DFT-LDA gives yttrium gallium nitride (Y4GaN5) (Immm) a mean electron mass of 0.25 m_e. optPBE-vdW gives ordered SiTe1.5S0.5 (Cm) a mean electron mass of 0.57 m_e. TM predicts that hafnium ruthenium bromide (HfRuBr6) (P-31m) has a mean electron mass of 1.76 m_e. DFT-LDA predicts that Ba3SrZn2P2Sb2 (Pm) (remark: doubtful) has a mean electron mass of 0.53 m_e. r²SCAN gives Cu3VSe3Te (R3m) a mean electron mass of 1.61 m_e. r²SCAN gives HfSiGe2O8 (Cmmm) a mean electron mass of 0.36 m_e. HSE predicts that SrLi2SiTe4 (I222) has a mean electron mass of 0.32 m_e. GLLB-SC predicts that beryllium mercury zinc selenide (BeHgZnSe3) (Imm2) has a mean electron mass of 0.12 m_e. r2SCAN+D3(BJ) gives KHI2 (P63/mmc) a mean electron mass of 0.60 m_e. HSE predicts that lutetium copper tin sulfide (LuCuSnS3) (P21/m) has a mean electron mass of 0.49 m_e. r2SCAN+D3(BJ) predicts that ScSbO4 (P21/c) has a mean electron mass of 0.48 m_e. GGA-PBEsol predicts that cesium thallium iridium chloride (Cs2TlIrCl6) (Fm-3m) has a mean electron mass of 0.39 m_e.